First-principles data

r²SCAN+rVV10 gives TlRuH₂Cl₈ (P1̄) a separation of the two highest valence bands in the VBM spin channel of 0.34 eV.
r²SCAN shifted to the HSE06 gap + spin-orbit coupling predicts that Rb₂BiHBr₆ (Cm) has a RI at 589 nm (vibration direction 61° from a) of 2.02, a n_b(589 nm) of 2.09 and a principal index of refraction at λ = 589 nm with vibration direction 17° from c of 2.23.